DFT results

Crystal & Case & Functional & Remark & Energy of the most strongly bound state found (relative to the separated reactants) [eV] & Reaction energy (from the most strongly bound state found to the separated products) [eV] \\
\hline
amorphous HfO₂ surface with an F coverage of 6.7 nm⁻² & ligand transfer F* + SiHCl(CH3)2 → Cl* + SiHF(CH3)2, which hands Cl to a top Hf atom (originally bonded to 5 F and 1 O), 1.19 nm² cell & HSE06-D3(BJ)//r2SCAN+rVV10 & not checked against measurements; one patch of a glass that a learned potential made; the surface is metastable, as it has a lower form & -1.35 & 1.19 \\